Computed values

Task: estimate the DFT (r2SCAN) result for Ni6Pt5Mn (P4/mmm) ((001) in-plane biaxial strain of -1%).
Answer: strain normal to the (001) plane 1.465 %

Q: What does vdW-DF2 give for La2NP (R-3m) ((0001) in-plane biaxial strain of -4.5%)?
A: The theoretical band gap is 0.00 eV.

Q: What does PBE+D2 give for Ge4S7Se (P3m1) ((0001) in-plane biaxial strain of +2%) (remark: doubtful: the gap is so narrow that the bands may be crossed or inverted)?
A: The theoretical smallest direct gap is 0.618 eV.

Task: estimate the hybrid DFT (HSE06) result for Cd2PbTe3 (P3m1) (using the HgCd2Te3 cell parameters).
Answer: theoretical band gap 1.35 eV